First-principles data

Within DFT-r2SCAN, the 193Ir Mössbauer spectrum of La4Ir2Ge (I-42d) is found to have an electric quadrupole splitting at the iridium nucleus of -4.85 mm/s, an EFG Vzz (Ir) of -31.2 ×10²¹ V/m² and a ηQ(Ir) of 0.23.
Niobium substituting for titanium (NbTi) in TiSn9O20 (C2/m) (Δμ at the growth limit of lowest defect ΔHf) was studied in r²SCAN with HSE06 band edges (remark: further charges may be stable; Its formation energy is below zero at every Fermi level, so either the crystal takes up this defect in bulk, or a competing phase that would limit it isn't listed), where its formation energy E_f of the defect with charge +1 for a Fermi level at the top of the valence band equals -2.92 eV and its formation energy E_f of the defect with charge 0 for a Fermi level at the top of the valence band equals -0.11 eV.
Na on Ta's site in NaTa3O8 (Ibam) (site 8j at 0.24 0.26 0) was studied in r²SCAN with HSE06 band edges, where its (4+/3+) CTL above the VBM equals 0.61 eV and its (4+/3+) CTL below the CBM equals 3.62 eV.
I41md TaAs(001) on P42/mnm SnO2(100) was studied in r²SCAN+rVV10 (remark: this method failed a lab check: work of separation), where its work of separation W_sep equals 2.07 J m-2.
Within r²SCAN with spin–orbit coupling, YCoSi (P4/nmm) is found to have a Co orbital moment for magnetization along [1 −1 0] of 0.043 Bohr magnetons.
Within r²SCAN+rVV10, Tl4Pm3BiS8 (R-3m) (remark: 4f levels left out) is found to have a calculated fundamental gap including spin–orbit effects of 0.55 eV.
Cs2Nd2US6 (C2/m) was studied in r²SCAN+rVV10, where its absolute local spin moment on U with SOC included and 4f moments omitted equals 1.77 Bohr magnetons.
Sc2Pt3AuSi4 (P-4m2) was studied in DFT-r2SCAN, where its absolute value of eQV_zz/h at the gold nucleus equals 56.4 MHz and its highest Au NQR frequency equals 28.2 MHz.
HfOsSi (P-62m) was studied in DFT-r2SCAN, where its absolute value of eQV_zz/h at the osmium nucleus equals 341 MHz and its highest Os NQR frequency equals 174 MHz.
Within r²SCAN+rVV10, a hexagonal TaS2(0001)/tetragonal TaAs(001) stack is found to have a work of separation W_sep of 0.90 J m-2.
Within r²SCAN+rVV10, the 197Au Mössbauer spectrum of Mn5AuCl12 (C2/m) is found to have an electric quadrupole splitting at the gold nucleus of 1.86 mm/s, an EFG Vzz (Au) of 17.5 ×10²¹ V/m² and a ηQ(Au) of 0.02.
Ca3Au2Ge4 (C2/m) was studied in DFT-r2SCAN, where its EFG Vzz (Au) equals 32.0 ×10²¹ V/m², its ηQ(Au) equals 0.06, its absolute value of eQV_zz/h at the gold nucleus equals 423 MHz and its highest Au NQR frequency equals 212 MHz.
Within DFT-r2SCAN, AgBi2RuO6 (R3) is found to have an rms vibrational amplitude of silver in the c direction at 298 K of 0.195 Å, a √⟨u_⊥c²⟩ of Ag at 298 K of 0.112 Å, an rms vibrational amplitude of bismuth in the c direction at 298 K of 0.110 Å, a √⟨u_⊥c²⟩ of Bi at 298 K of 0.095 Å, an rms vibrational amplitude of ruthenium in the c direction at 298 K of 0.088 Å and a √⟨u_⊥c²⟩ of Ru at 298 K of 0.079 Å.
Within DFT-r2SCAN, CaCu5-type LaCo5 is found to have an energy above the convex hull of 66 meV atom⁻¹, an atomisation energy per atom of 4.55 eV/atom, a density of states at the Fermi energy of 0.77 per eV per atom and an unenhanced Sommerfeld coefficient γ of 10.98 mJ/(mol K²).
NiIr2 (Immm) was studied in DFT-r2SCAN, where its EFG Vzz (Ir) equals -5.99 ×10²¹ V/m² and its ηQ(Ir) equals 0.03.
Within r²SCAN+rVV10, a cubic ScN(100)/cubic Si(111) stack is found to have a work of separation W_sep of 1.84 J m-2.